When Bi2Te3 (R-3m) is measured, the ionisation energy is 5.3 eV (photoemission threshold).
Q: What does rVV10 give for a sheet of Bi2Te3 in Pnma (1 layer)?
A: The ionization energy is 5.38 eV.

Task: estimate the r2SCAN meta-GGA result for the (110) surface of RbKMnF6 in F-43m, #216 (slab thickness = 11.8 Å).
Answer: ionization energy 8.05 eV

Q: What does r2SCAN meta-GGA give for the (010) surface of In2Al3P3As2 in Imm2 (8.1 Å film)?
A: The ionization energy is 5.36 eV.

Q: What does DFT (PBEsol) give for the (11-20) surface of TlAsTe2 in R3m, #160 (slab thickness = 8.3 Å)?
A: The ionization energy is 4.60 eV.

Task: estimate the DFT (PBEsol) result for the (001) surface of low-temperature orthorhombic NaCN in Pmmn, #59 (slab thickness = 4.9 Å).
Answer: ionization energy 7.03 eV

Q: What does PBEsol+D3(BJ) give for the (001) surface of K2MgH4 in I4/mmm (20.1 Å film)?
A: The ionization energy is 3.51 eV.

Q: What does WC give for the (100) surface of LiCl2 in P-1, #2 (slab thickness = 17.5 Å)?
A: The ionization energy is 6.95 eV.

Task: estimate the DFT (PBEsol) result for the (100) surface of K3OBr in P4/mbm, #127 (slab thickness = 10.9 Å).
Answer: ionization energy 1.68 eV